{"formula": "FeCl₂ bulk", "sg": "C2/m", "case": "etch reaction FeCl2(s) + 2 CO(g) → FeCl2(CO)2(g)", "xc": "RPBE//r²SCAN+rVV10", "remark": "only r2SCAN+rVV10 has a lab check's verdict", "energy of the overall reaction per atom removed [eV]": -0.66}
{"formula": "CuCl2(001)", "case": "reaction Cu* + 2 Cl* + PEt3(g) → Cu vacancy + CuCl2(PEt3)(g) at a top Cu atom (originally bonded to 4 Cl), 1.67 nm² cell", "xc": "r²SCAN+rVV10", "remark": "not checked against measurements; a lower magnetic state may exist", "energy of the overall reaction per atom removed [eV]": 1.47}
{"formula": "bulk CaF2", "sg": "Fm-3m", "case": "etch reaction CaF2(s) + PMe3(g) → CaF2(PMe3)(g)", "xc": "rev-vdW-DF2//r²SCAN+rVV10", "remark": "only r2SCAN+rVV10 has a lab check's verdict", "energy of the overall reaction per atom removed [eV]": 3.34}
{"formula": "CuBr(110)", "case": "reaction Cu* + Br* + PMe3(g) → Cu vacancy + CuBr(PMe3)(g) at a top Cu atom (originally bonded to 3 Br), 1.78 nm² surface cell", "xc": "RPBE//r²SCAN+rVV10", "remark": "not checked against measurements; the whole slab distorted, so it may not be the real surface", "energy of the overall reaction per atom removed [eV]": -0.54}
{"formula": "LaCl₃(101̄0)", "case": "reaction La* + 3 Cl* + 2 NH3(g) → La vacancy + LaCl(NH2)2(g) + 2 HCl(g) at a top La atom (originally bonded to 8 Cl), 1.96 nm² surface cell", "xc": "rev-vdW-DF2//r²SCAN+rVV10", "remark": "r2SCAN+rVV10 missed its lab check on which materials etch", "energy of the overall reaction per atom removed [eV]": 7.25}
{"formula": "HfF4(-111)", "case": "reaction Hf* + 4 F* + 4 Sn(acac)2(g) → Hf vacancy + Hf(acac)4(g) + 4 SnF(acac)(g) at a top Hf atom (originally bonded to 6 F), 1.78 nm² cell", "xc": "ωB97M-V//r²SCAN+rVV10", "remark": "r2SCAN+rVV10 missed its lab check on which materials etch", "energy of the overall reaction per atom removed [eV]": 1.92}
{"formula": "fluorinated monoclinic HfO2(-111), with 18.3 F per nm²", "case": "reaction Hf* + 4 F* + 4 HBr(g) → Hf vacancy + HfBr4(g) + 4 HF(g) at a top Hf atom (originally bonded to 6 F; already out on the surface, 6.3 Å from its lattice site), in a rebuilt form of the surface, 1.31 nm² cell", "xc": "rev-vdW-DF2//r²SCAN+rVV10", "remark": "r2SCAN+rVV10 missed its lab check on which materials etch; the surface has many rebuilt forms, and lower ones may exist; the surface is metastable, as it has a lower form", "energy of the overall reaction per atom removed [eV]": 2.89}
{"formula": "ScF₃ bulk", "sg": "Pm-3m", "case": "etch reaction ScF3(s) + Htfac(g) → ScF2(tfac)(g) + HF(g) (tfac = trifluoroacetylacetonate)", "xc": "r²SCAN+rVV10", "energy of the overall reaction per atom removed [eV]": 2.94}
{"formula": "SnF4(001)", "case": "reaction Sn* + 4 F* + CF3COOH(g) → Sn vacancy + SnF3(CF3COO)(g) + HF(g) at a top Sn atom (originally bonded to 6 F), 1.65 nm² cell", "xc": "ωB97M-V//r²SCAN+rVV10", "remark": "r2SCAN+rVV10 missed its lab check on which materials etch", "energy of the overall reaction per atom removed [eV]": 4.28}
{"formula": "bulk CrF3", "sg": "R-3c", "case": "etch reaction CrF3(s) + CH4(g) → CrF2(CH3)(g) + HF(g)", "xc": "HSE06-D3(BJ)//r²SCAN+rVV10", "remark": "only r2SCAN+rVV10 has a lab check's verdict", "energy of the overall reaction per atom removed [eV]": 4.75}
{"formula": "β-ZrF4(100) with one added ZrF4 unit", "case": "reaction Zr* + 4 F* + 2 Htfac(g) → ZrF2(tfac)2(g) + 2 HF(g) (tfac = trifluoroacetylacetonate) at the added Zr atom (originally bonded to 6 F), 1.54 nm² cell", "xc": "HSE06-D3(BJ)//r²SCAN+rVV10", "remark": "r2SCAN+rVV10 missed its lab check on which materials etch", "energy of the overall reaction per atom removed [eV]": 1.27}
{"formula": "BaF₂(111)", "case": "reaction Ba* + 2 F* + HNMe2(g) → Ba vacancy + BaF(NMe2)(g) + HF(g) at a top Ba atom (originally bonded to 7 F), 1.48 nm² surface cell", "xc": "RPBE//r²SCAN+rVV10", "remark": "r2SCAN+rVV10 missed its lab check on which materials etch", "energy of the overall reaction per atom removed [eV]": 6.00}
{"formula": "NiO bulk", "sg": "Fm-3m", "case": "etch reaction NiO(s) + 2 HCl(g) + CO(g) → NiCl2(CO)(g) + H2O(g)", "xc": "HSE06-D3(BJ)//r²SCAN+rVV10", "remark": "only r2SCAN+rVV10 has a lab check's verdict; another spin state is close in energy", "energy of the overall reaction per atom removed [eV]": 0.35}
{"formula": "CoCl₂ bulk", "sg": "R-3m", "case": "etch reaction CoCl2(s) + N2H4(g) → CoCl2(N2H4)(g)", "xc": "ωB97M-V//r²SCAN+rVV10", "remark": "only r2SCAN+rVV10 has a lab check's verdict", "energy of the overall reaction per atom removed [eV]": 1.13}
{"formula": "SrF₂ bulk", "sg": "Fm-3m", "case": "etch reaction SrF2(s) + en(g) → SrF2(en)(g) (en = ethylenediamine)", "xc": "RPBE//r²SCAN+rVV10", "remark": "only r2SCAN+rVV10 has a lab check's verdict", "energy of the overall reaction per atom removed [eV]": 2.23}
{"formula": "chlorinated monoclinic HfO2(-111), with 9.2 Cl per nm²", "case": "reaction Hf* + 4 Cl* + 4 CH3SH(g) → Hf vacancy + Hf(SCH3)4(g) + 4 HCl(g) at a top Hf atom (originally bonded to 4 O and 3 Cl), 1.31 nm² cell", "xc": "RPBE//r²SCAN+rVV10", "remark": "r2SCAN+rVV10 missed its lab check on which materials etch; includes the strain of a crowded layer; may include a rearrangement of the surface", "energy of the overall reaction per atom removed [eV]": 0.64}